First-principles data

crystal  symmetry  system  method  remark  result
KCuFCl2  I4/mcm  (100) surface, 10.5 Å film  DFT-HSE06  -  density of states within about 0.2 eV of the Fermi level 0.163 states/eV per atom
Mo3Ru5  P-6m2  -  r2SCAN+D3(BJ)  -  density of states within about 0.2 eV of the Fermi level 0.868 states/eV per atom
Pd8 Rh1  I4/mmm  -  DFT-r2SCAN  -  density of states within about 0.2 eV of the Fermi level 2.064 states/eV per atom
Ge1 In1 N2 Ti4  P-6m2  -  DFT-HSE06  -  density of states within about 0.2 eV of the Fermi level 0.391 states/eV per atom
Mo1 Ta1  P4/nmm  (100) slab, 9.6 Å thick  r2SCAN+SOC  doubtful  density of states within about 0.2 eV of the Fermi level 0.888 states/eV per atom
Ni1 Ti2 Zn5  I4/mmm  -  DFT-HSE06  -  density of states within about 0.2 eV of the Fermi level 0.495 states/eV per atom
Al1 Co1 Cu1 Ir1  F-43m  (110) slab, 8.2 Å thick  DFT-HSE06  -  density of states within about 0.2 eV of the Fermi level 0.334 states/eV per atom; spin polarisation near the Fermi level -1.41 %; largest spin moment on one atom 2.092 μB
PtZn3  Pmmn  -  OFR2  -  density of states within about 0.2 eV of the Fermi level 0.282 states/eV per atom
C1 N4 Sc5  I4/m  (110) slab, 10.1 Å thick  DFT-r2SCAN  -  density of states within about 0.2 eV of the Fermi level 0.292 states/eV per atom
Al1 Ru4 Ti3  I4/mmm  (100) slab, 6.4 Å thick  DFT-PBEsol  -  density of states within about 0.2 eV of the Fermi level 0.793 states/eV per atom
AgInBi  Immm  (001) surface, 11.7 Å film  DFT (LDA)  doubtful  density of states within about 0.2 eV of the Fermi level 0.568 states/eV per atom
Te8 V1 Zr3  R-3m  ultrathin sheet, 2-layer slab  r2SCAN+D3(BJ)  -  density of states within about 0.2 eV of the Fermi level 0.423 states/eV per atom
Co2NiAl3  P3m1  (11-20) surface, 4.0 Å film  PBEsol+SOC  -  density of states within about 0.2 eV of the Fermi level 0.908 states/eV per atom; largest spin moment on one atom 1.670 μB; largest orbital moment on one atom, in size 0.090 μB
NiAgIn2  Imm2  (010) surface, 6.5 Å film  HISS  doubtful: the cell's symmetry or starting geometry may have kept it from a lower structure  density of states within about 0.2 eV of the Fermi level 0.254 states/eV per atom
C1 N2 Nb2 Ti1  I4/mmm  (110) slab, 8.7 Å thick  DFT-r2SCAN  -  density of states within about 0.2 eV of the Fermi level 0.388 states/eV per atom
P1 Si1 Ta1  P4/nmm  (100) slab, 5.1 Å thick  DFT-r2SCAN  -  density of states within about 0.2 eV of the Fermi level 0.754 states/eV per atom